Calculated properties

With PET-OMat-S (machine-learned potential), we obtain for o-hafnium oxide [Pca21, no. 29] a bulk modulus of 206 GPa. In experiments on HfO2 (PbCl2 type, Pnma), the bulk modulus is 340 GPa.
Calculations on FeCoPtNi [Pmmm] with SevenNet-l3i5 (machine-learned potential) yield a bulk modulus of 203 GPa.
With PET-OMat-S (machine-learned potential), we obtain for CoPtCu [P3m1] a bulk modulus of 186 GPa.
Calculations on SrVAs2 [I4/mmm, no. 139] with PBEsol yield a bulk modulus of 75 GPa.
Calculations on Heusler MnNi2Sn [Fm-3m] with MACE-MPA-0 (machine-learned potential) yield a bulk modulus of 146 GPa.
Calculations on Ba2ZrPbO6 [Fm-3m, no. 225] with MACE-MPA-0+D3(BJ) (machine-learned potential) yield a bulk modulus of 135 GPa.
Calculations on In3GaP3Sb [Pmm2] with PBEsol yield a bulk modulus of 61 GPa.
Calculations on BiInS3 [R3c] with PBEsol yield a bulk modulus of 60 GPa.
With SevenNet-l3i5 (machine-learned potential), we obtain for MnFeCo3Ni3 [P-4m2, no. 115] a bulk modulus of 196 GPa.
Calculations on CdCu2O3 [P3m1, no. 156] with MACE-MPA-0 (machine-learned potential) yield a bulk modulus of 109 GPa.
With PBE, we obtain for ordered Sc0.75In0.25N [R-3m, no. 166] a bulk modulus of 189 GPa.
Calculations on sulfur (S) [P3121, no. 152] with PBE (remark: doubtful: it relaxed to a cell whose proportions differ from the given one's by over 8%) yield a bulk modulus of 8 GPa. In experiments on S (amorphous, glassy), the bulk modulus is 7.9 GPa (273 K).
With PBEsol, we obtain for Lu2ScInN4 [I-4m2] a bulk modulus of 188 GPa.
Calculations on CaZnO2 [P-6m2, no. 187] with PBE yield a bulk modulus of 100 GPa.
Calculations on CdCuSb [F-43m, no. 216] (same cell size and shape as MgCuSb) with PET-OMat-S (machine-learned potential) yield a bulk modulus of 99 GPa.
With PBEsol, we obtain for titanium nitride (TiN) (same cell size and shape as HfN) a bulk modulus of 115 GPa. As measured, unstrained TiN (Fm-3m) has a bulk modulus of 277 GPa.